First-principles data

Q: What does RPBE molecular dynamics give for one impact of a neutral 14.3 eV Xe atom on clean (111) surface of platinum (45° off-normal incidence, aimed along a line 0.44 Å from one top-layer Pt atom and 1.89 Å from another, substrate temperature 0 K) (remark: not checked against measurements; one trajectory, not a mean)?
A: The E$_{kin}$(reflected Xe) is 6.00 eV and the fraction of incident energy retained by the reflected Xe is 42.0 %.